[r2SCAN] ReCr₂O₆ [P4₂/mnm], (100) surface plane, film 4.5 angstroms in thickness: magnetization M = 0.78 μB per atom
[PBEsol] Si₄C [R-3m], (11-20) surface plane, film 3.5 angstroms in thickness: surface energy = 0.85 J/m2